Pt₃Ru₂ (R3̄m, #166), biaxial ε_∥ = +2.4%, (0001) plane / r²SCAN / unit-cell edge length a: 2.790 Å / lattice parameter c: 33.46 Å / volumetric mass density: 17.39 g cm⁻³ / mean nearest-neighbour (NN) spacing: 2.698 Å / shortest Pt–X distance (X in the first shell): 2.755 Å / d_max from Pt to its first coordination shell: 2.827 Å